compound; space group; theory; result
KMgBi; P4/nmm; r2SCAN+rVV10; "density 4.57 g/cm³; energy above competing phases -156 meV/atom; cohesive energy 2.38 eV/atom"
Cl1 P1 S1; No. 9; r2SCAN+D4; volume 27 Å³ per atom
Ti5SiSb2; I4/mcm; r2SCAN, from the Fermi surface; mean plasma frequency 2.48 eV
Ga7 Pt3; No. 229; r²SCAN; theoretical band gap 0.0 eV
α-zirconium nitride bromide; -; r2SCAN, of the electrons alone; "birefringence 0.519; refractive index 2.275"
Br2 Hf1 Ni1 S2; No. 166; HSE06+D3; volume 22 Å³ per atom
Nb1 O3 Sr1; No. 140; PBEsol, quasi-harmonic to first order; "mean linear thermal expansion at 300 K by PBEsol 9.3 10⁻⁶/K; mean linear thermal expansion from 300 to 1000 K by PBEsol 10.4 10⁻⁶/K; mean Grüneisen parameter at 300 K by PBEsol 1.84"
Ba1 Mg1 Te2; No. 166; r2SCAN+rVV10; "density 5.11 g/cm³; energy above competing phases 97 meV/atom; cohesive energy 3.74 eV/atom"